α-GeTe (R3m), +3.6% shear strain between [11-20] and [1-100]
functional: PET-OMAD-S (machine-learned potential)
mean lattice thermal conductivity at 300 K: 5.554 W/(m K)
lattice thermal conductivity across the c axis at 300 K: 5.739 W/(m K)
lattice thermal conductivity along the c axis at 300 K: 5.184 W/(m K)
mean lattice thermal conductivity at 300 K with a single isotope of each element: 5.687 W/(m K)
measured: GeTe (R3m): thermal conductivity = 3 W/(m K) (1e+21 carriers per cm³, 300 K, lattice part, pristine, p-type); GeTe (rhombohedral, R3m): thermal conductivity = 8 W/(m K) (300 K, total, p-type with high carrier concentration)

WRuIrCu (Pmmm)
functional: SevenNet-0 (machine-learned potential)
lowest optical phonon at the zone centre (negative if imaginary): 55.72 cm⁻¹